r2SCAN+rVV10//rev-vdW-DF2 predicts that the reaction chd* → cyclo[CH2CHCHCHCHCH]* + H* on Ru(0001) precovered with 2.9 CH2CHCH2 per nm² (1.02 nm² cell, chd: 1,3-cyclohexadiene) (remark: the same calculation in rev-vdW-DF2 missed its lab check on clean surfaces' barriers; any barrier to entering the layer is left out) has an ETS relative to the gas-phase reactant of -1.92 eV.

optB88-vdW//rev-vdW-DF2 predicts that CH3OH* → CH3* + OH* on PF3-precovered Mo(110) (3.6 PF3/nm²) (simulation cell of 1.12 nm² in the surface plane) (remark: the same calculation in rev-vdW-DF2 missed its lab check on clean surfaces' barriers; any barrier to entering the layer is left out) has an ETS relative to the gas-phase reactant of -0.18 eV.

r2SCAN+rVV10//rev-vdW-DF2 gives the reaction Rh(cod)(Cp)* → Rh(Cp)* + cod* on Rh(211) precovered with 1.1 (Cp) per nm² (1.78 nm² cell, cod: 1,5-cyclooctadiene) (remark: the same calculation in rev-vdW-DF2 missed its lab check on clean surfaces' barriers; DFT didn't follow the whole path; the slab's lower magnetic state isn't used) an ETS relative to the gas-phase reactant of -2.65 eV.

rev-vdW-DF2 predicts that the reaction Ir(MeCp)(chd)* → Ir(cyclo[CH2CHCHCHCHCH])(MeCp)* + H* on Ir(211) precovered with 7.7 CO per nm² (1.82 nm² cell, chd: 1,3-cyclohexadiene) (remark: this method missed its lab check on clean surfaces' barriers; any barrier to entering the layer is left out) has an ETS relative to the gas-phase reactant of -1.71 eV.

r2SCAN+rVV10//rev-vdW-DF2 gives the reaction Si3H8* → SiH3SiHSiH3* + H* on Si-terminated PtSi(011) (axes b < a < c) precovered with 5.1 F per nm² (1.58 nm² cell) (remark: the same calculation in rev-vdW-DF2 missed its lab check on clean surfaces' barriers; any barrier to entering the layer is left out) an ETS relative to the gas-phase reactant of -0.22 eV.

r2SCAN+rVV10//rev-vdW-DF2 predicts that the reaction Si3H8* → SiH3SiHSiH3* + H* on Si-terminated tetragonal MoSi2(112) precovered with 14.5 F per nm² (1.24 nm² cell) (remark: the same calculation in rev-vdW-DF2 missed its lab check on clean surfaces' barriers; the layer has a lower arrangement that the search missed; the surface itself rearranges; counts from the reactant's rearranged layer; may include a further rebuilding of the surface) has an ETS relative to the gas-phase reactant of 0.65 eV and a coverage-induced shift of the transition-state energy from its clean-surface value, both relative to the gas phase of 0.84 eV.

RPBE//rev-vdW-DF2 predicts that the reaction IrCl(CO)3* → IrCl(CO)2* + CO* on Al/Ir-terminated IrAl(110) precovered with 5.9 Cl per nm² (1.02 nm² cell) (remark: the surface itself rearranges; the layer rearranges into a higher form than its reference, and a lower one may exist; further bonds break past the saddle) has an ETS relative to the gas-phase reactant of 0.52 eV and a coverage-induced shift of the transition-state energy from its clean-surface value, both relative to the gas phase of 1.95 eV.

optB88-vdW//rev-vdW-DF2 gives SiClI3* dissociation to SiI3* and Cl* on NiSi(010) with mixed Ni/Si termination (indexed with b < a < c) (remark: the same calculation in rev-vdW-DF2 missed its lab check; it probably has a faster way to split; only an estimate, as no saddle converged; a reactant or product has no intact minimum) an ETS relative to the gas-phase reactant of -1.55 eV.

optB88-vdW//rev-vdW-DF2 gives the reaction Al(CH3CH(CH2)CH3)3* → Al(CH3CH(CH2)CH3)2* + CH3CH(CH2)CH3* on Al/Ni-terminated NiAl(110) precovered with 1.8 CH2CHCH2 per nm² (1.64 nm² cell) (remark: the same calculation in rev-vdW-DF2 missed its lab check on clean surfaces' barriers; the barrier may be too high, as the path starts above the reactants' lowest state; the saddle has no imaginary mode on a rigid slab; the layer rearranges into a higher form than its reference, and a lower one may exist; any barrier to entering the layer is left out) an ETS relative to the gas-phase reactant of -1.07 eV.

optB88-vdW//rev-vdW-DF2 gives the elementary step WBr5* → WBr4* + Br* on the Si termination of tetragonal WSi2(112) at 6.4 nm⁻² Cl precoverage (simulation cell of 1.24 nm² in the surface plane) (remark: the same calculation in rev-vdW-DF2 missed its lab check on clean surfaces' barriers; the layer has a lower arrangement that the search missed; the surface itself rearranges; the layer rearranges into a higher form than its reference, and a lower one may exist; may include a further rebuilding of the surface; any barrier to entering the layer is left out) an ETS relative to the gas-phase reactant of -0.70 eV.

r2SCAN+rVV10//rev-vdW-DF2 gives Si2H6* → SiH3SiH2* + H* over Si-terminated NbSi2(10-12) in the presence of 3.9 N(CH3)2 per nm² (simulation cell of 1.53 nm² in the surface plane) (remark: the same calculation in rev-vdW-DF2 missed its lab check on clean surfaces' barriers; the layer rearranges into a higher form than its reference, and a lower one may exist) an ETS relative to the gas-phase reactant of -0.39 eV and a coverage-induced shift of the transition-state energy from its clean-surface value, both relative to the gas phase of 0.61 eV.

r2SCAN+rVV10//rev-vdW-DF2 gives the reaction Co(tmeda)Cl2* → Co(CH3N(CH2)CH2CH2N(CH3)CH3)Cl2* + H* on Si-terminated CoSi2(111) precovered with 16.1 Si per nm² (1.49 nm² cell, tmeda: tetramethylethylenediamine) (remark: the same calculation in rev-vdW-DF2 missed its lab check on clean surfaces' barriers; only an estimate, as no saddle converged; a reactant or product has no intact minimum) an ETS relative to the gas-phase reactant of -0.02 eV.